Task: estimate the r2SCAN result for Ca3BiO3Cl3 (Pnma).
Answer: energy spacing of the two uppermost valence bands 0.00 eV

Task: estimate the r2SCAN result for ScK<sub>5</sub>O<sub>4</sub> (Pmmn).
Answer: energy spacing of the two uppermost valence bands 0.00 eV

Task: estimate the r2SCAN+rVV10 result for LuKSe<sub>2</sub> (R-3m).
Answer: energy spacing of the two uppermost valence bands 0.00 eV

Task: estimate the r2SCAN+rVV10 result for C<sub>7</sub>H<sub>12</sub>N<sub>2</sub>O<sub>2</sub> (P-1).
Answer: energy spacing of the two uppermost valence bands 0.10 eV

Task: estimate the r2SCAN result for PdTlLiO<sub>4</sub> (Imma).
Answer: energy spacing of the two uppermost valence bands 0.12 eV

Q: What does r2SCAN give for Rb2Th(BO3)2 (R-3m)?
A: The energy spacing of the two uppermost valence bands is 0.31 eV.

Task: estimate the r2SCAN result for GaIrS (Pmn21).
Answer: energy spacing of the two uppermost valence bands 0.00 eV

Q: What does r2SCAN give for ZnMgS<sub>2</sub> (Pmc2<sub>1</sub>)?
A: The energy spacing of the two uppermost valence bands is 0.00 eV.